Computed values

hybrid DFT (HSE06) run on 1T-HfS2, gold dopant on a hafnium site (remark: this charge state isn't settled) finished: nearest-neighbor Au-S distance (charge state +1) = 2.44 Å, displacement of Au from the lattice site in charge state +1 = 0.01 Å, nearest-neighbor Au-S distance (charge state 0) = 2.42 Å, displacement of Au from the lattice site in charge state 0 = 0.00 Å, nearest-neighbor Au-S distance (charge state -1) = 2.40 Å, displacement of Au from the lattice site in charge state -1 = 0.00 Å